Simulation summary

Task: estimate the CCSD(T)//ωB97X-D3(BJ) result for the EI fragmentation pathway CrS + e⁻ → Cr⁺ + S + 2e⁻ (gas phase) (remark: not checked against measurements).
Answer: thermochemical threshold at 0 K 9.94 eV

Q: What does r2SCAN+rVV10 give for (cyclopentadienyl)tris(dimethylamido)hafnium adsorbed on a full inhibitor layer of trimethoxy(phenyl)silane (bound by SiPh(OMe)3 + H* → SiC8H11O2* + CH4O; 2.1 per nm²), less one molecule per cell, on non-crystalline SiO2 with 4.1 surface OH groups per square nanometer (supercell area of 1.45 nm²) (remark: one patch of a glass that a learned potential made; the reference layer relaxed to a lower form; the slab has a lower form)?
A: The nearest-neighbor distance from the molecule's H to surface Si is 3.03 Å, the precursor Hf height above the top non-hydrogen atom of the undisturbed layer is -1.1 Å and the Bader charge of the adsorbate is 0.02 e.

Q: What does r2SCAN give for an In atom (neighbours O at 2.08, 2.09, 2.21, 2.22, 2.23 and 2.34 Å; nearest metal In at 3.14 Å; 4.95 Å from the defect) at an O vacancy (charge +1; the missing O was bonded to 3 Ga; nearest metals Ga at 1.9 Å, Ga at 2.1 Å, Ga at 2.3 Å, Ga at 3.3 Å and In at 3.4 Å) in non-crystalline In-Ga oxide of metal composition In:Ga = 1:1 (remark: not checked against measurements; a learned potential made the glass; the structure isn't a minimum in HSE06; it may ionize in a larger cell; this method's Ga and In couplings were 30 to 70% too small in two measured radicals; the isotropic part lacks core polarization; this form is never the stable one in HSE06)?
A: The ¹¹⁵In isotropic hyperfine coupling constant is 119 MHz, the smallest-magnitude principal value of the ¹¹⁵In hyperfine tensor is 115 MHz, the second-strongest principal hyperfine coupling to the indium-115 nucleus is 116 MHz and the largest-magnitude principal value of the ¹¹⁵In hyperfine tensor is 125 MHz.

Q: What does optB88-vdW//r2SCAN+rVV10 give for the reaction [C4H7O]* + Hf(MeCp)2Me(OMe) → Me* + [C4H7O]Hf(MeCp)2(OMe)* (Hf(MeCp)2Me(OMe) = methoxo(methyl)bis(methylcyclopentadienyl)hafnium) at a full inhibitor layer of butanal (bound by butanal → C4H7O* + ½ H2; 4.0 per nm²) on bare W(110) (1.48 nm² cell) (remark: not checked against measurements; a product has no bond to the surface, and might desorb)?
A: The adsorbed-product state energy with respect to the isolated reactants is -0.78 eV.

Q: What does HSE06-D3(BJ)//r2SCAN+rVV10 with a ωB97M-V cluster correction give for the etch step (*Ge)2GeF2 + HF(g) + NH3(g) → (*Ge)GeF3 + *GeH + NH3(g) (HF breaking the Ge-Ge back bond, with NH3 as the proton's relay; once the site has reacted with 1 HF) on (111) surface of germanium with every outermost atom terminated by a single hydrogen atom (in-plane cell area of 1.25 nm²) (remark: not checked against measurements)?
A: The E_coads (both molecules before reaction, negative when bound) is -0.97 eV, the ΔE_rxn with reactants and products at infinite separation is -0.12 eV, the ΔE (separated reactants → adsorbed products) is -0.43 eV and the desorption energy E_des of the volatile product is 0.31 eV.

Task: estimate the B2GP-PLYP-D3(BJ)//ωB97X-D3(BJ) result for the gas-phase dissociative ionization e⁻ + GeHEt2 → GeEt2 + H⁺ + 2 e⁻ (remark: not checked against measurements).
Answer: thermochemical threshold at 0 K 15.86 eV

Task: estimate the r2SCAN result for an isolated 4.97 nm thick (0001) slab of Os (P63/mmc) (23 monolayers, 300 K, transport along [11-20]) (remark: not checked against measurements).
Answer: ballistic Landauer conductance per unit width at μ − EF = -0.2 eV 75.8 G₀/nm, ballistic Landauer conductance per unit width at μ − EF = -0.1 eV 75.8 G₀/nm, ballistic Landauer conductance per unit width at μ − EF = +0.1 eV 79.3 G₀/nm and ballistic Landauer conductance per unit width at μ − EF = +0.2 eV 79.3 G₀/nm

Q: What does scalar-relativistic r2SCAN give for the isolated neutral K–Xe diatomic system (lowest state found, E_int/Vnn, with Vnn the nuclear repulsion energy) (remark: not checked against measurements)?
A: The screening function at r = 2 Å is 0.00119, the screening function at r = 2.2 Å is 0.000714, the screening function at r = 2.4 Å is 0.000420, the screening function at r = 2.6 Å is 0.000243, the screening function at r = 2.8 Å is 0.000139 and the screening function at r = 3 Å is 8e-05.

Task: estimate the HSE06 on r2SCAN+rVV10 geometries result for anatase TiO2:Sc,V (1 Sc and 1 V at Ti sites, 16-formula-unit cell) (lowest-energy configuration found, zero stress, space group P1) (remark: not checked against measurements).
Answer: calculated band gap 3.4 eV

Q: What does HSE06 (relaxed in HSE06) give for F_O in low-density a-InGaZnO4 (5.53 g/cm³) (mean over sites, EF = Ec, versus ½F2 and ½O2) (remark: a learned potential made the glass; not checked against measurements)?
A: The formation energy in charge state +1 is -0.83 eV.

Q: What does ωB97X-D3(BJ) give for gaseous Hf(EtCp)⁺ (singlet, cation of: (ethylcyclopentadienyl)hafnium) (remark: a ground state's spin is unsure)?
A: The zero-point energy is 3.849 eV.

Task: estimate the ωB97M-V//ωB97X-D3(BJ) result for the gas-phase ion-pair formation e⁻ + CHF2CF2CH2F → CHF2CF2CHF⁺ + H⁻ + e⁻ (parent molecule: 1,1,2,2,3-pentafluoropropane) (remark: not checked against measurements).
Answer: thermochemical threshold at 0 K 12.61 eV

Task: estimate the r2SCAN + harmonic transition-state theory result for a carbon dangling bond (C on a top-layer Si site, with three C neighbors) near the interface between SiO2 and the polar faces of 4H-SiC (model 4) (0.9 Å into the 4H-SiC from interface 1, the Si face, (0001), of 4H-SiC against SiO2, total charge 0, reaction: C-H → bare C + H in a nearby bond) (remark: one path at one site in one model; the products have a lower arrangement; only H's modes are counted; no tunnelling; the same calculation in HSE06 missed its lab check).
Answer: kH/kD for the reverse reaction at 125 °C 1.5 and kH/kD for the reverse reaction at 400 °C 1.4

Q: What does detailed balance with unit sticking on RPBE//rev-vdW-DF2 give for MoOI4 surface species on an MoSi2(112) slab (tetragonal, Si-terminated) (remark: the same calculation in rev-vdW-DF2 missed its lab check on binding energies; the surface itself rearranges; some starts fell apart, so it may be short-lived)?
A: The log₁₀ of the desorption rate coefficient in s⁻¹ at 200 °C is -6.4, the log₁₀ of the desorption rate coefficient in s⁻¹ at 300 °C is -2.1 and the log₁₀ of the desorption rate coefficient in s⁻¹ at 400 °C is 0.9.

Task: estimate the r2SCAN result for a Ga atom (bonded to 5 O; 3.94 Å from the defect) at interstitial H (charge -1; as H on metal; nearest metals Zn at 1.7 Å, In at 2.0 Å, In at 2.6 Å, Zn at 3.0 Å and Ga at 3.1 Å) in amorphous In-Ga-Zn oxide (In:Ga:Zn = 1:2:1) (remark: such values missed their lab check; a learned potential made the glass; usually not the lowest form at this charge).
Answer: nuclear quadrupole coupling constant C_Q of ⁷¹Ga -24.6 MHz and quadrupolar asymmetry 0.68

Task: estimate the optB88-vdW//r2SCAN+rVV10 result for the reaction Mo(PhEt)2 → Mo(PhEt)* + PhEt (Mo(PhEt)2 = bis(ethylbenzene)molybdenum) at a full inhibitor layer of acetylacetone (enol) (bound by Hacac + NH2* → C5H7O2* + NH3; 3.4 per nm²), less one molecule per cell, on amorphous Si3N4 with surface densities of 4.3 NH2 and 4.3 NH per nm² (supercell area of 1.16 nm²) (remark: not checked against measurements; its edge-sharing tetrahedra may be unusually reactive; one patch of a glass that a learned potential made; the slab has a lower form).
Answer: reaction energy between isolated reactants and isolated products 2.02 eV

Task: estimate the ωB97M-V//ωB97X-D3(BJ) result for formation of the H⁺ fragment ion from gaseous MnH(CO)4⁺ by neutral loss of Mn(CO)4 (remark: not checked against measurements; far from the other functionals; a ground state's spin is unsure).
Answer: dissociation energy (T = 0 K) 8.68 eV

Q: What does HSE06 give for As on the O site in ZnO (charge +1, spin 1, about C1 symmetry, nucleus: O with 4 Zn at 1.92 to 1.99 Å, 3.31 Å from the atom with the most spin)?
A: The Fermi contact hyperfine coupling a_iso of ¹⁷O is -7.78 MHz, the anisotropic ¹⁷O hyperfine coupling constant b (A∥ = a + 2b) is -4.09 MHz, the ¹⁷O CQ is -1.10 MHz, the η_EFG is 0.16, the atomic spin population (Voronoi partitioning) is 0.047 electrons and the Ns↑ − Ns↓ in the atom's PAW sphere is 0.002 electrons.

Q: What does transition-state theory on HSE06-D3(BJ)//r2SCAN+rVV10 give for the reaction butanal → C4H7O* + H* (as an enolate) on amorphous HfO2 with 6.7 OH per nm² (1.19 nm² cell, gas at 10 Pa) (remark: r2SCAN+rVV10 missed its lab check on sticking probabilities; a by-product's leaving isn't counted; one patch of a glass that a learned potential made; the product can fall back, so it assumes a further step that takes 1 s)?
A: The log10 of the site-normalised net rate (s⁻¹) at 150 °C, parallel reactions not considered is -2.3, the log10 of the site-normalised net rate (s⁻¹) at 250 °C, parallel reactions not considered is -4.2, the log10 of the site-normalised net rate (s⁻¹) at 350 °C, parallel reactions not considered is -5.7 and the log10 of the site-normalised net rate (s⁻¹) at 450 °C, parallel reactions not considered is -6.8.

Q: What does r2SCAN+rVV10 give for an N dangling bond bonded to three Ga, close to the interface of Si3N4 on polar GaN faces (0.9 Å into the GaN from interface 2, the N face, (000-1), of GaN against Si3N4, total charge 0, reaction: N• + H2 → N-H + H) (remark: one path at one site in one model; the released atom ends up bonded, not free; the start is hardly a minimum; not checked against measurements)?
A: The energy of the reaction-path starting point relative to the neutral dangling bond and H2 at infinite separation is 0.67 eV.

Task: estimate the HSE06 result for a-ZrO2/a-SiO2 interface with a nearby oxygen vacancy (0.3 Å into the amorphous ZrO2 from interface 1, total charge +1, reaction: H in the O vacancy → the vacancy + H on a nearby anion) (remark: one path at one site in one model; may include a change elsewhere in the stack; not checked against measurements).
Answer: forward activation energy 2.01 eV, reverse barrier 0.17 eV and energy change of the reaction (products minus reactants) 1.84 eV

Task: estimate the HSE06 ΔSCF on r2SCAN geometries result for an O atom (of a hydroxyl; neighbours Zn at 1.98 Å (which has 3 O), Zn at 2.05 Å (5 O), Ga at 2.26 Å (4 O); H at 1.033 Å; 1.03 Å from the defect) at interstitial H (charge -1; as a hydroxyl; nearest metals Zn at 2.3 Å, Zn at 2.4 Å, Ga at 2.6 Å, Ga at 2.6 Å and Ga at 2.9 Å) in non-crystalline Ga-Zn oxide of metal composition Ga:Zn = 1:2 (remark: a learned potential made the glass; metals trap two of the electrons, and in HSE06 such forms are almost never as stable as charge +1; without the cell's charged background, about 0.2 eV higher per unit of positive charge).
Answer: O 1s binding energy relative to the average for oxygen in the defect-free film -0.01 eV

Q: What does HSE06 on r2SCAN geometries give for B on Si's site at the 90° Shockley partial in Si (Fd-3m) (Burgers vector 1/6⟨112⟩, line along ⟨110⟩, glide plane (111), core structure: glide set, with the single-period reconstruction, one defect per 15.4 Å of line) (remark: the same calculation in r2SCAN missed its lab check)?
A: The Eb to the dislocation (q = -1, Eb > 0 attractive) is 0.44 eV.

Q: What does r2SCAN ΔSCF give for a Ga atom (with a share of the trapped electrons; neighbours O at 1.86, 1.87 and 1.88 Å; nearest metal Ga at 2.51 Å; 1.59 Å from the defect) at an O vacancy (charge 0; the missing O was bonded to 2 Ga and 2 Zn; nearest metals Ga at 1.4 Å, Ga at 1.6 Å, Zn at 2.3 Å, Zn at 2.8 Å and Zn at 2.9 Å) in amorphous Ga-Zn oxide (Ga:Zn = 1:1) (remark: not checked against measurements; a learned potential made the glass)?
A: The Ga 2p binding energy relative to the average for gallium in the defect-free film is -0.44 eV.